Simulation summary

formula	space group	functional	result
telluronevskite (Bi3TeSe2)	P-3m1	r2SCAN+rVV10	mean Bader basin volume V_Bader of Bi 28.9 Å3; mean Bader basin volume V_Bader of Te 36.9 Å3; mean Bader basin volume V_Bader of Se 32.9 Å3
LaGdZn2Sb2O2	P4mm	r2SCAN meta-GGA	electron band mass 0.20 m₀